| crystal | space group | case | functional | remark | result | observed |
|---|---|---|---|---|---|---|
| ZrTiPt2Si2 | Pmn21 | - | PET-MAD-S 1.6+D3(BJ) (machine-learned potential) | - | Hill shear modulus 89.18 GPa; E_Hill 229.5 GPa; polycrystalline Poisson's ratio ν (Hill average) 0.287; longitudinal wave speed cL in a polycrystal 5.319 km/s; S-wave velocity of the polycrystalline material 2.908 km/s; Debye temperature ΘD from the average sound velocity 388.3 K | - |
| SbInSeTe₂ | - | ultrathin sheet | PBEsol | doubtful | ionization potential (IP) 4.85 eV | - |
| CoNiAl2 | - | (110) film, about 8 Å thick, with Si for the outermost Al | PBEsol | - | computed band gap 0.00 eV | - |
| ZrAl3 | C2/m | W substituting for Zr, 1 in 8 | LAK | doubtful: it includes the strain energy of another functional's geometry | substitution energy E_sub 2.18 eV | - |
| (110)-oriented cubic IrNbTa₂ surface | Fm-3m | 4.5 Å film | r2SCAN | - | work function 4.36 eV | - |
| (100)-oriented tetragonal ordered CdS₀.₅Se₀.₅ surface | P4/nmm | 10.0 Å film | r²SCAN+D4 | - | density of states N(E) averaged over approximately EF ± 0.2 eV 0.048 states/eV per atom | - |
| (10-10)-oriented hexagonal InP surface | P6₃/mmc | 10.1 Å film | LDA | - | work function 5.50 eV | InP (zincblende, F-43m): work function 4.65 eV |
| trigonal Cd₂HgS₂Se | P3m1 | Cd-site In (InCd) (next to 1 S and 3 Se), 1 in 8 | LAK | doubtful: it includes the strain energy of another functional's geometry | substitution energy E_sub 0.43 eV | - |
| cubic Pb₃SnTe₄ | Pm-3m | neutral Pb antisite on the Sn site (PbSn), 32-atom cell, from the pure elements | PET-OMat-S (machine-learned potential) | - | formation energy E_f -0.27 eV | - |
| alpha-Sr2VO4 | I4/mmm | (001) surface, 6.3 Å film | r²SCAN+rVV10 | - | density of states N(E) averaged over approximately EF ± 0.2 eV 0.372 states/eV per atom; spin polarisation in the vicinity of the Fermi level 95.11 %; largest single-site spin moment (m_max) 0.771 μ_B | - |
| monoclinic Al₂GaScN₄ | Pm | neutral interstitial H atom (Hᵢ), under +3% of biaxial strain in the (010) plane ({11-20} on the underlying hexagonal axes), 32-atom cell | HSE06+D3(BJ)-ATM | - | computed widest DOS gap near the Fermi level EF 2.788 eV; computed gap between the highest occupied and lowest unoccupied levels 0.712 eV; total magnetic moment per cell 1 μ_B; largest single-site spin moment (m_max) 0.224 μ_B | - |
| tetragonal AlZr₂ | I4/mcm | neutral missing Al atom (VAl), under -0.8% of biaxial strain in the (001) plane, 24-atom cell, Zr-rich | PBE | doubtful: it includes the strain energy of another functional's geometry | formation energy E_f 1.07 eV | - |